activated complex in the gas-phase addition reaction between WOF4 and HI that gives W(OH)F4I, via the spin-singlet route by ωB97X-D3(BJ) -> H···I separation in the bond undergoing cleavage 1.78 Å, Mayer bond order of the breaking H–I bond 0.66, r_W–I (forming bond) 2.90 Å, BO_Mayer(W–I) of the forming bond 0.57, r_H–O (forming bond) 1.37 Å, BO_Mayer(H–O) of the forming bond 0.26
HfI4 + HCl → HfClI3 + HI protolysis transition state in the gas phase, via the spin-singlet route by ωB97X-D3(BJ) -> r_H–I (forming bond) 1.84 Å, BO_Mayer(H–I) of the forming bond 0.52
HfI4 + SiH3OH → Hf(OSiH3)I3 + HI transition state (gas phase), singlet path; second reactant: a molecular model of a lone silanol, in its smallest model; surface modeled: silica by ωB97X-D3(BJ) -> r_H–I (forming bond) 1.74 Å, BO_Mayer(H–I) of the forming bond 0.72
complex formed between HfI4 and HOSiH2OSiH2OH in the gas phase before they react to yield Hf(OSiH2OSiH2OH)I3 and HI, singlet; second reactant: a molecular model of a pair of neighbouring silanols; surface modeled: silica by ωB97X-D3(BJ) -> separation of the hydrogen and iodine atoms between which the reaction forms a bond 2.72 Å, H-I MBO (bond formed on reaction) 0.04
the reactant complex of the gas-phase reaction HfI4 + SiH3NHSiH3 → Hf(N(SiH3)2)I3 + HI, singlet; second reactant: a molecular model of an imide bridge; surface modeled: silicon nitride by ωB97X-D3(BJ) -> separation of the hydrogen and iodine atoms between which the reaction forms a bond 2.80 Å, H-I MBO (bond formed on reaction) 0.00
TS of HfI4(g) + SiH(OSiH3)3(g) → Hf(Si(OSiH3)3)I3(g) + HI(g), singlet path; second reactant: a molecular model of a hydride; surface modeled: silica by ωB97X-D3(BJ) (remark: another of the model's groups binds in the highest saddle, which may lie too low) -> r_H–I (forming bond) 1.66 Å, BO_Mayer(H–I) of the forming bond 0.80
TS of HfI4(g) + Si(NH2)4(g) → Hf(NHSi(NH2)3)I3(g) + HI(g), singlet path; second reactant: a molecular model of an amino group; surface modeled: silicon nitride by ωB97X-D3(BJ) (remark: another of the model's groups binds in the highest saddle, which may lie too low) -> r_H–I (forming bond) 1.64 Å, BO_Mayer(H–I) of the forming bond 0.86
reactant complex for HfI4 + SiH(OSiH3)3 → Hf(Si(OSiH3)3)I3 + HI in the gas phase, singlet; second reactant: a molecular model of a hydride; surface modeled: silica by ωB97X-D3(BJ) -> separation of the hydrogen and iodine atoms between which the reaction forms a bond 3.25 Å, H-I MBO (bond formed on reaction) 0.00